Within PBE0-D3(BJ) on r²SCAN+rVV10 geometries, the reaction La-O + NH3 → La-NH2 + H-O of one molecule with one La-O bond in amorphous phase of La2O3 (one typical site with d(La–O) = 2.46 Å, CN(attacked La) = 7 O, CN(leaving O) = 4 La, ∠La–O–La = 104°, 106° and 135° to this bond) (remark: a learned potential made the glass) is found to have a calculated Γ-point band gap of the cell before the molecule is introduced of 5.51 eV and a calculated Γ–Γ gap of the periodic cell at the reactant-complex geometry of 5.54 eV. Within PBE0-D3(BJ) on r²SCAN+rVV10 geometries, the reaction Si-C + H2S → Si-SH + H-C of one molecule with one Si-C bond in amorphous SiOC (9 at.% C, no H, modeled as Si42C10O64) (attack at Si with 2 O and 2 C nearest neighbors, breaking a typical 1.89 Å bond to C, which has 4 Si neighbors and bond angles of 82°, 112° and 120° with that bond) (remark: the glass is a bond-switching model) is found to have a calculated Γ-point band gap of the cell before the molecule is introduced of 6.84 eV, a calculated Γ–Γ gap of the periodic cell at the reactant-complex geometry of 5.82 eV, a calculated E_LUMO − E_HOMO at Γ for the TS cell of 5.34 eV and a calculated Γ-point band gap of the product supercell of 5.76 eV. The reaction Si-O + NH3 → Si-NH2 + H-O of one molecule with one Si-O bond in amorphous phase of HfSiO4 (attack on Si with 4 O ligands, at one bond of length 1.59 Å selected for a low TS, leaving O attached to 1 Si and 1 Hf at 117° relative to the bond) was studied in PBE0-D3(BJ) on r²SCAN+rVV10 geometries (remark: a learned potential made the glass; the attacked bond doesn't fully break), where its calculated E_LUMO − E_HOMO at Γ for the TS cell equals 6.01 eV and its calculated Γ-point band gap of the product supercell equals 6.79 eV. Within PBE0-D3(BJ) on r²SCAN+rVV10 geometries, the reaction As-As + HCl → As-Cl + H-As of one molecule with one As-As bond in amorphous phase of As2Se3 (single bond picked as typical, 2.5 Å, attacked As with Se/As neighbour counts 2/1, leaving As with Se/As counts 2/1, angles 89° and 101° to the bond) (remark: a learned potential made the glass) is found to have a calculated Γ-point band gap of the cell before the molecule is introduced of 2.53 eV, a calculated Γ–Γ gap of the periodic cell at the reactant-complex geometry of 2.47 eV and a calculated Γ-point band gap of the product supercell of 2.50 eV. The reaction Sr-O + NH3 → Sr-NH2 + H-O of one molecule with one Sr-O bond in amorphous SrTiO3 (at one 2.54 Å bond picked for a low transition state, with the attacked Sr bonded to 6 O, and the leaving O to 1 Ti and 3 Sr at angles of 98°, 109° and 133° to the bond) was studied in PBE0-D3(BJ) on r²SCAN+rVV10 geometries (remark: a learned potential made the glass; the attacked bond doesn't fully break), where its calculated E_LUMO − E_HOMO at Γ for the TS cell equals 5.34 eV and its calculated Γ-point band gap of the product supercell equals 5.24 eV. The reaction Si-O + H2 → Si-H + H-O of one molecule with one Si-O bond in Si44O66 model of amorphous SiOₓ with x = 1.5 (one typical site, bond length 1.63 Å, attacked Si bound to 3 O and 1 Si, leaving O bound to 2 Si with a bond angle of 146°) was studied in PBE0-D3(BJ) on r²SCAN+rVV10 geometries (remark: the glass is a bond-switching model), where its calculated Γ-point band gap of the cell before the molecule is introduced equals 4.65 eV, its calculated Γ–Γ gap of the periodic cell at the reactant-complex geometry equals 4.64 eV, its calculated E_LUMO − E_HOMO at Γ for the TS cell equals 4.52 eV and its calculated Γ-point band gap of the product supercell equals 4.65 eV. The reaction La-O + NH3 → La-NH2 + H-O of one molecule with one La-O bond in amorphous La2Si2O7 (at one 2.68 Å bond picked as typical, with the attacked La bonded to 7 O, and the leaving O to 1 Si and 3 La at angles of 88°, 102° and 105° to the bond) was studied in PBE0-D3(BJ) on r²SCAN+rVV10 geometries (remark: a learned potential made the glass), where its calculated Γ-point band gap of the cell before the molecule is introduced equals 6.96 eV, its calculated Γ–Γ gap of the periodic cell at the reactant-complex geometry equals 6.82 eV and its calculated Γ-point band gap of the product supercell equals 6.42 eV. The reaction Si-O + NH3 → Si-NH2 + H-O of one molecule with one Si-O bond in amorphous Zn2SiO4 (at one 1.65 Å bond picked for a low product, with the attacked Si bonded to 4 O, and the leaving O to 1 Si and 2 Zn at angles of 119° and 123° to the bond) was studied in PBE0-D3(BJ) on r²SCAN+rVV10 geometries (remark: a learned potential made the glass), where its calculated Γ-point band gap of the cell before the molecule is introduced equals 4.85 eV, its calculated Γ–Γ gap of the periodic cell at the reactant-complex geometry equals 4.74 eV, its calculated E_LUMO − E_HOMO at Γ for the TS cell equals 4.58 eV and its calculated Γ-point band gap of the product supercell equals 4.72 eV.